compound; system; theory; average O–Zr bond length (2 bonds of the defect O, 72-site supercell, single k-point) [Å]
baddeleyite (zirconia); O_i, C1 geometry, q = -2; HSE06 at r2SCAN's lattice; 2.113